Computed values

Compound, Space group, System, Theory, Calculated smallest direct gap [eV]
LaSe₂, Immm, -, r2SCAN0+SOC, 2.944
MgCd₃Se₂Te₂, Cmm2, -, r²SCAN, 1.353
Pb₃SnS₂Se₂, R3̄m, -, TASK, 1.043
cristobalite-type BAsO4, I-4, -1.2% biaxial strain in the (110) plane, evGW0@r2SCAN, 8.798